Crystal  Space group  Theory  Θ$_D$ (elastic) [K]
rhombohedral InAl$_4$P$_4$Sb  R3m  PBEsol  391.5